Computed values

r²SCAN + Boltzmann transport run on fcc Ir(111) with 12.7 O atoms per nm², deposited at random and annealed, mean of 2 samples, 102 Å² surface cell (remark: this method missed its lab check; some of the deposited atoms didn't stay) finished: 1 - p (0 for a specular surface) = 0.904, surface-scattering contribution to the resistivity–thickness product per surface, thick-film limit = 5.30 μΩ cm nm
PBE0-D3(BJ)//ωB97X-D3(BJ) run on gas-phase ion-pair formation e⁻ + AlMe2(CH2tBu) → AlMe2⁻ + CH2tBu⁺ (rearranged) + e⁻ (remark: not checked against measurements) finished: minimum energy thermochemically required for the reaction at 0 K = 8.85 eV
r²SCAN with HSE06 band edges run on rhombohedral GaInO4Zn (R3m), rhenium at the gallium position (Re(Ga)) (remark: a further charge may be stable) finished: maximum stable charge state, q_max = 4 e, minimum stable charge state = 0.00 e
transition-state theory on r²SCAN+rVV10 run on a-Si3N4 with an areal density of 4.3 per nm² for NH2 and 4.3 per nm² for NH, MoO2Br2 adsorbed on a full inhibitor layer of acetylacetone (enol) (bound by Hacac + NH2* → C5H7O2* + NH3; 3.4 per nm²), 10 Pa gas pressure, 1.16 nm² cell (remark: not checked against measurements; one patch of a glass that a learned potential made; the slab has a lower form; with estimated vibrations) finished: log10 θeq of the intact molecule at 400 °C, neglecting reactions = -5.9
r²SCAN+rVV10 + harmonic transition-state theory on rescaled rev-vdW-DF2 geometries and vibrations run on hydrogen outdiffusion at the aluminum (111) surface, 2.0 × 10¹⁴ H atoms/cm², from the preferred site 2.15–4.3 Å deep to the preferred subsurface site in the top 2.15 Å, tunneling not included finished: log₁₀ k (T = 200 °C, k in s⁻¹) = 9.2, log₁₀ k (T = 300 °C, k in s⁻¹) = 9.9, log₁₀ k (T = 400 °C, k in s⁻¹) = 10.4
a collision-limit estimate on PBE0-D3(BJ) run on gas-phase reaction Al(allyl)Me2 → AlMe2 + allyl (remark: not checked against measurements) finished: log10(k∞,max/s⁻¹) at 200 °C = -11.5, log10(k∞,max/s⁻¹) at 300 °C = -6.2, log10(k∞,max/s⁻¹) at 400 °C = -2.6
ωB97M-V/C-PCM//B3LYP-D4 run on the aqueous cleavage of the In-O bond of In(OH)2(H2O)-OZn(OH)(H2O)2 (a cluster model of an oxide of In, Ga, Zn or Sn, such as IGZO or ITO) by oxalic acid, 3 further explicit waters, etchant at 1 mol/L, a path on which the metal first binds the new group (remark: this method missed its lab check; includes the metal's uptake of water; the metal may hold too few waters; forms with a further bridge, which can be much lower, were left out) finished: Gibbs energy ΔG of the post-reactive complex relative to the reactants at infinite separation (25 °C) = -58.8 kJ/mol
PW6B95-D3(BJ)//ωB97X-D3(BJ) run on GaF3 + HI → GaF2I + HF (gas-phase protonolysis) finished: heat of reaction ΔH at 298 K = -52.2 kJ/mol
harmonic transition-state theory on r²SCAN+rVV10//rev-vdW-DF2 run on decomposition of surface-bound MoCl5 to surface-bound MoCl4 and Cl on Mo(110) with 5.3 coadsorbed NH per nm², A = 1.12 nm² (remark: the same calculation in rev-vdW-DF2 missed its lab check on clean surfaces' barriers; the layer rearranges into a higher form than its reference, and a lower one may exist; may be too fast, as any rise to the separated fragments isn't counted; further bonds break past the saddle) finished: log10 γ (reaction probability per gas-phase collision with the surface, no blocking by the layer, 300 °C) = 0.0
RPBE//r²SCAN+rVV10 run on H-covered Ge(001)-2×1, reaction Si3H8(g) + H* → SiH3* + Si2H6(g) (exchange with a surface group; the molecule's Si atom gives one of its own H atoms to the leaving group, and takes the surface's) at a surface Ge atom, 2.56 nm² cell (remark: not checked against measurements; a higher saddle may lie on the way) finished: activation energy from the adsorbed state = 1.58 eV, TS energy vs. separated reactants = 1.99 eV, Ea,rev (from adsorbed products) = 1.97 eV, effective energy barrier including the desorption step (largest climb from any state to any later state) = 1.99 eV
PBEsol on r²SCAN geometries run on cubic CSi (F-43m), 1/2[1-10](111) slip, shuffle-set slip, 2×10²⁰ conduction electrons per cubic centimeter (remark: not checked against measurements) finished: unstable stacking fault energy γ_usf with relaxation only normal to the slip plane = 3717 mJ/m²
r2SCAN run on polar orthorhombic (Pca21) ZrO2 with Zn on 3.12% of the cation sites and compensating vacancies on 1.56% of the O sites, (111) film, εxx = εyy = -2%, single SQS cell (Zr31ZnO63) (remark: not checked against measurements) finished: mean static relative permittivity at constant strain = 24.9, static dielectric constant normal to the film at fixed strain = 26.4, average ion-clamped dielectric constant ε∞ = 4.99, ε11^S (static, a = long axis) = 20.7, ε22(0), electronic plus ionic, at fixed strain = 25.6, κ along the polar axis c (static, fixed strain) = 28.4